Relaxed structures from a DFT study of the reaction SiH3CH3(g) → SiH2CH3* + H* (dissociative adsorption) at the two atoms of one dimer (bare Si and bare Si) on clean Si(001)-2×1, with one As atom in the nearest like top site that isn't bonded to the site

They can include metastable forms and reference structures, such as a clean host or a free molecule. Learned potentials proposed many of the starting structures, and made any amorphous part.

A slab (AsCH38Si112, net moment 1 μB), relaxed in r2SCAN+rVV10 with the first 64 atoms held:
152
Lattice="15.3748 0 0 0 15.3748 0 0 0 27.5" pbc="T T F"
H 1.922 0.789 6
H 5.766 0.789 6
H 9.609 0.789 6
H 13.453 0.789 6
H 1.922 3.055 6
H 5.766 3.055 6
H 9.609 3.055 6
H 13.453 3.055 6
H 1.922 4.633 6
H 5.766 4.633 6
H 9.609 4.633 6
H 13.453 4.633 6
H 1.922 6.899 6
H 5.766 6.899 6
H 9.609 6.899 6
H 13.453 6.899 6
H 1.922 8.476 6
H 5.766 8.476 6
H 9.609 8.476 6
H 13.453 8.476 6
H 1.922 10.742 6
H 5.766 10.742 6
H 9.609 10.742 6
H 13.453 10.742 6
H 1.922 12.32 6
H 5.766 12.32 6
H 9.609 12.32 6
H 13.453 12.32 6
H 1.922 14.586 6
H 5.766 14.586 6
H 9.609 14.586 6
H 13.453 14.586 6
Si 1.922 1.922 6.968
Si 5.766 1.922 6.968
Si 9.609 1.922 6.968
Si 13.453 1.922 6.968
Si 1.922 5.766 6.968
Si 5.766 5.766 6.968
Si 9.609 5.766 6.968
Si 13.453 5.766 6.968
Si 1.922 9.609 6.968
Si 5.766 9.609 6.968
Si 9.609 9.609 6.968
Si 13.453 9.609 6.968
Si 1.922 13.453 6.968
Si 5.766 13.453 6.968
Si 9.609 13.453 6.968
Si 13.453 13.453 6.968
Si 0 1.922 8.327
Si 3.844 1.922 8.327
Si 7.687 1.922 8.327
Si 11.531 1.922 8.327
Si 0 5.766 8.327
Si 3.844 5.766 8.327
Si 7.687 5.766 8.327
Si 11.531 5.766 8.327
Si 0 9.609 8.327
Si 3.844 9.609 8.327
Si 7.687 9.609 8.327
Si 11.531 9.609 8.327
Si 0 13.453 8.327
Si 3.844 13.453 8.327
Si 7.687 13.453 8.327
Si 11.531 13.453 8.327
Si 3.877 -0.001 9.694
Si 7.65 -0.001 9.692
Si 11.566 0 9.681
Si 15.325 0.001 9.677
Si 3.889 3.844 9.672
Si 7.656 3.845 9.674
Si 11.58 3.844 9.686
Si 15.337 3.844 9.693
Si 3.876 7.687 9.693
Si 7.649 7.689 9.689
Si 11.569 7.686 9.677
Si 15.325 7.687 9.676
Si 3.891 11.531 9.675
Si 7.65 11.53 9.676
Si 11.569 11.532 9.692
Si 15.339 11.531 9.693
Si 1.901 -0.001 10.943
Si 1.94 3.842 10.937
Si 9.613 3.853 10.933
Si 1.901 7.686 10.941
Si 9.616 7.693 10.942
Si 1.941 11.529 10.939
Si 9.599 11.533 10.945
Si 9.614 15.372 10.954
Si 13.445 0.002 11.133
Si 5.772 3.845 11.116
Si 13.447 7.684 11.13
Si 5.771 11.529 11.126
Si 13.456 3.846 11.161
Si 5.765 7.688 11.152
Si 13.454 11.529 11.157
Si 5.766 15.37 11.155
Si 9.642 1.935 12.248
Si 1.923 1.924 12.267
Si 1.918 5.762 12.265
Si 9.647 5.769 12.251
Si 1.922 9.608 12.269
Si 9.619 9.614 12.263
Si 1.922 13.45 12.268
Si 9.603 13.449 12.278
Si 5.759 1.94 12.538
Si 5.765 5.748 12.542
Si 5.773 9.618 12.549
Si 13.444 9.595 12.55
Si 13.45 13.463 12.55
Si 13.442 1.913 12.558
Si 13.433 5.778 12.558
Si 5.77 13.436 12.554
Si 7.817 2.001 13.736
Si 7.831 5.697 13.735
Si 0.103 1.813 13.801
Si 11.402 1.854 13.797
Si 3.739 2.036 13.803
Si 3.737 5.65 13.796
Si 0.098 5.874 13.799
Si 11.398 5.876 13.803
Si 0.101 9.495 13.801
Si 11.422 9.477 13.81
Si 3.744 9.723 13.8
Si 7.817 9.703 13.77
Si 3.74 13.337 13.801
Si 7.791 13.325 13.818
Si 11.422 13.544 13.803
Si 0.104 13.561 13.801
Si 0.979 3.844 14.536
Si 2.864 7.688 14.523
Si 0.978 11.527 14.535
Si 10.549 11.508 14.528
Si 2.87 15.372 14.533
Si 8.682 15.355 14.541
Si 8.64 7.697 14.695
Si 10.781 3.861 14.844
Si 10.895 0.006 15.21
As 8.36 3.842 15.197
Si 0.647 -0.001 15.251
Si 3.207 3.845 15.265
Si 0.646 7.683 15.253
Si 10.946 7.682 15.31
Si 3.204 11.529 15.262
Si 8.326 11.5 15.253
H 7.768 7.929 16.198
H 5.761 5.665 16.468
H 5.086 7.166 17.131
C 5.816 6.372 17.298
H 8.605 6.063 17.52
Si 7.523 7.065 17.471
H 5.533 5.836 18.207
H 7.677 8.089 18.528
